Simulation summary

We ran RPBE//rev-vdW-DF2 on HCOOH* → COOH* + H* on Rh(111) precovered with 9.9 F/nm² (1.01 nm² cell) (remark: the barrier may be too high, as the path starts above the reactants' lowest state; any barrier to entering the layer is left out) and found that its energy of the transition state relative to the gas-phase reactant is 0.72 eV.
We ran RPBE//rev-vdW-DF2 on the elementary step SiH2Cl2* → SiH2Cl* + Cl* on Si-terminated WSi2(112) (tetragonal phase) at an initial Cl* coverage of 8.0 nm⁻² (1.24 nm² cell) (remark: the layer has a lower arrangement that the search missed; the barrier may be too high, as the path starts above the reactants' lowest state; the surface itself rearranges; counts from the reactant's rearranged layer; the top may be too high, as its layer is in a higher form than the reactant's; may include a further rebuilding of the surface) and found that its energy of the transition state relative to the gas-phase reactant is 3.34 eV and its energy of the transition state less that on the clean surface, both relative to the gas is 2.56 eV.